{"compound": "NbPd5Al", "space_group": "P4/mmm", "system": "substitutional Cu on the Pd site (Cu_Pd) (11-fold site), substituted fraction x = 1/20", "method": "DFT (PBEsol)", "D(E) averaged from about 0.4 eV below to about 0.4 eV above EF [states/eV per atom]": 0.626}
{"compound": "Mo2Ru3Ni", "space_group": "P-6m2", "system": "W substituting for Mo, 25% W", "method": "hybrid DFT (HSE06)", "remark": "doubtful", "M_tot per cell [μB]": 2.266, "maximum local spin moment [μB]": 0.997}
{"compound": "Ag2GeSTe2", "space_group": "Cmc2_1", "method": "PET-OMAD-S (machine-learned potential)", "enthalpy of formation [eV per atom]": -0.1}
{"compound": "ordered Cu2Zn0.5Hg0.5SnSe2Te2", "space_group": "Amm2", "method": "DFT (PBEsol)", "D(E) averaged from about 0.4 eV below to about 0.4 eV above EF [states/eV per atom]": 0.190, "mixing energy relative to Cu2HgSnSe2Te2 and Cu2ZnSnSe2Te2 in the Fmm2 structure [meV per atom]": 3.225}
{"compound": "WMo2Si6 (001)", "space_group": "Fmmm", "system": "slab thickness = 13.6 Å", "method": "DFT (r2SCAN)", "D(E) averaged from about 0.2 eV below to about 0.2 eV above EF [states/eV per atom]": 0.302}
{"compound": "Hf2ZrPd4Si4", "space_group": "C2/m", "system": "neutral Pd self-interstitial (Pd_i), 33-atom cell, chemical potentials of the pure elements", "method": "DFT (r2SCAN)", "E_f [eV]": 2.5}
{"compound": "Sc4Ru2PdGa", "space_group": "R-3m", "method": "DFT (PBEsol)", "frequency of the lowest Γ-point optical mode (negative values denote imaginary frequencies) [1/cm]": 92.85}
{"compound": "pyrite-type SnO2", "system": "substitutional Co on the Sn site (Co_Sn), substituted fraction x = 1/8", "method": "TM", "remark": "doubtful: it includes the strain energy of another functional's geometry", "energy of substitution [eV]": 4.0}
{"compound": "Ca3PtZn3", "space_group": "P-1", "system": "substitutional Cu on the Pt site (Cu_Pt), substituted fraction x = 1/4", "method": "hybrid DFT (HSE06)", "D(E) averaged from about 0.4 eV below to about 0.4 eV above EF [states/eV per atom]": 0.503}
{"compound": "ZrTiPd", "space_group": "P4/mmm", "system": "neutral Ti vacancy, 54-atom cell", "method": "hybrid DFT (HSE06)", "D(E) averaged from about 0.4 eV below to about 0.4 eV above EF [states/eV per atom]": 0.605}
{"compound": "MgCd2O3", "space_group": "Cc", "system": "(010) surface, 5.2 Å film", "method": "r2SCAN+rVV10", "E_vac − E_VBM [eV]": 5.8}
{"compound": "Mg2Ag3In (11-20)", "space_group": "P-3m1", "system": "slab thickness = 4.7 Å", "method": "DFT (PBEsol)", "remark": "doubtful", "D(E) averaged from about 0.2 eV below to about 0.2 eV above EF [states/eV per atom]": 0.351}
{"compound": "Ta2RuNi5", "space_group": "Cmmm", "method": "r2SCAN+rVV10", "enthalpy of formation [eV per atom]": -0.3}
{"compound": "Mn2FePdNi8", "space_group": "Amm2", "system": "neutral H interstitial (H_i), 24-atom cell, chemical potentials of the pure elements", "method": "DFT (PBEsol)", "E_f [eV]": -0.1}
{"compound": "Co3NiCu4", "space_group": "P3m1", "system": "substitutional Mn on the Co site (Mn_Co) (site 1 of 3), 16.7% Mn doping", "method": "PBEsol+DMFT", "long-time d-shell moment in the paramagnet (maximum over sites) [μB]": 2.959, "instantaneous d-shell moment (maximum over sites) [μB]": 3.272}
{"compound": "Bi2OS2", "space_group": "Ibam", "method": "hybrid DFT (HSE06)", "lattice parameter a [Å]": 6.876, "cell parameter along the b axis [Å]": 11.38, "lattice parameter c [Å]": 5.711}
{"compound": "ZnTe", "space_group": "F-43m", "system": "substitutional Pd on the Zn site (Pd_Zn), substituted fraction x = 1/16", "method": "DFT (r2SCAN)", "remark": "doubtful: the moment doesn't fit the electron count, so bands are partly filled on this k-mesh", "M_tot per cell [μB]": 0.889, "maximum local spin moment [μB]": 0.329}
{"compound": "BeCdSSe", "space_group": "P3m1", "system": "neutral Be-on-Cd antisite defect (Be_Cd), 36-atom cell, chemical potentials of the pure elements", "method": "PET-OMat-S (machine-learned potential)", "E_f [eV]": -0.8}
{"compound": "NiAs-type AlAs", "space_group": "P6_3/mmc", "system": "substitutional Si on the Al site (Si_Al), substituted fraction x = 1/18", "method": "BEEF-vdW", "D(E) averaged from about 0.4 eV below to about 0.4 eV above EF [states/eV per atom]": 0.212}
{"compound": "Au3Ag", "space_group": "P6_3/mmc", "method": "DFT (r2SCAN)", "enthalpy of formation [eV per atom]": -0.1}
{"compound": "LiScTi2O6", "space_group": "R3", "system": "neutral Sc-on-Li antisite defect (Sc_Li), 40-site supercell", "method": "DFT (r2SCAN)", "average nearest-neighbor outward relaxation at the defect site [Å]": -0.058, "greatest distance moved by any host atom [Å]": 0.108}
{"compound": "Sr2PdZn", "space_group": "R3m", "system": "(11-20) surface, 8.8 Å film", "method": "DFT (PBEsol)", "D(E) averaged from about 0.2 eV below to about 0.2 eV above EF [states/eV per atom]": 0.562}
{"compound": "LaPdGaAl2", "space_group": "Imm2", "method": "DFT (r2SCAN)", "enthalpy of formation [eV per atom]": -0.8}
{"compound": "ordered In0.5Ga0.5Te", "system": "free-standing 2D crystal", "method": "DFT (LDA)", "remark": "doubtful", "conduction band minimum below the vacuum level [eV]": 4.5}
{"compound": "MgRh2Bi4 (10-11)", "space_group": "R-3m", "system": "slab thickness = 7.7 Å", "method": "DFT (r2SCAN)", "work function Φ [eV]": 4.2}
{"compound": "UNI", "space_group": "P4/nmm", "system": "free-standing 2D crystal, 2-layer", "method": "r2SCAN+D3(BJ)", "remark": "doubtful", "D(E) averaged from about 0.2 eV below to about 0.2 eV above EF [states/eV per atom]": 0.560, "DOS spin polarization near EF [%]": 100}
{"compound": "Ba2Pd6SiAs (10-10)", "space_group": "R-3m", "system": "slab thickness = 7.7 Å", "method": "DFT (r2SCAN)", "remark": "doubtful: the gap is so narrow that the bands may be crossed or inverted", "computed smallest direct gap [eV]": 0.203}
{"compound": "SrCo3B2", "space_group": "P6/mmm", "system": "neutral B vacancy (V_B), 36-site supercell", "method": "HISS", "D(E) averaged from about 0.4 eV below to about 0.4 eV above EF [states/eV per atom]": 0.206}
{"compound": "SnGe8Si3", "space_group": "Pmm2", "system": "neutral Ge vacancy (V_Ge) (site 6 of 8), 24-site supercell", "method": "DFT (r2SCAN)", "computed E_gap (HOMO-LUMO) [eV]": 0.000}
{"compound": "Ag2AuVS4", "space_group": "I-42m", "system": "neutral vanadium-on-Au antisite defect, 32-site supercell", "method": "DFT (PBEsol)", "D(E) averaged from about 0.4 eV below to about 0.4 eV above EF [states/eV per atom]": 0.348, "DOS spin polarization near EF [%]": 59.51, "M_tot per cell [μB]": 3.865, "maximum local spin moment [μB]": 1.790}
{"compound": "PtCu3", "space_group": "R-3m", "system": "(11-20) surface, 4.0 Å film", "method": "DFT (PBEsol)", "surface energy γ [J m⁻²]": 2.1}
{"compound": "SrAg5In", "space_group": "I-4m2", "method": "hybrid DFT (HSE06)", "computed bandgap energy [eV]": 0.0}